Computed values

Compound, Space group, System, Method, Remark, Result
TiAl3 (titanium trialuminide), "I4/mmm, tetragonal", "H bound to the Ti vacancy, H adjacent to 1 Ti and 3 Al, including the cost of creating the Ti vacancy, relative to gas-phase H2 and pure titanium", PBEsol on rescaled r2SCAN geometries, not checked against measurements; a site further from the vacancy may bind it more, E_sol (no ZPE) 2.64 eV; E_sol incl. r2SCAN ZPE 2.67 eV
methylated silica glass (SiCOH) with equal numbers of methyl groups and Si atoms (simulation cell Si22C22O33H66), -, "one NH3 molecule, most stable location in one simulation box, center-to-nearest-atom distance in undisturbed glass: 2.46 Å, shortest contact: H···O 2.27 Å", r2SCAN on r2SCAN+rVV10 geometries, not checked against measurements; the glass is a bond-switching model, "E_sol (vs. free gas, < 0 if bound) -0.20 eV"
HfN, Fm-3m, "H trapped at a vacancy of N, H next to 6 Hf, including the vacancy's formation, H taken from H2 gas, removed N referred to the pure element", RPBE on rescaled r2SCAN geometries, not checked against measurements, E_sol (no ZPE) 2.50 eV; E_sol incl. r2SCAN ZPE 2.50 eV
Mo2N (dimolybdenum nitride), "I41/amd, tetragonal", Cu_N center, PBEsol on r2SCAN geometries, "not checked against measurements; the host's order may not be its lowest; the perfect host can distort, which makes this less sure", "defect formation energy of dissolved Cu, chemical potentials set by bulk Cu and N2 4.76 eV"